DFT results

Crystal  Symmetry  Theory  Remark  Energy of mixing ΔE_mix (reference states: Al2SiSe and Al2SnSe, both in space group I-42d) [meV per atom]
Al4SnSiSe2  I-4  BLYP  doubtful: it includes the strain energy of another functional's geometry  12.72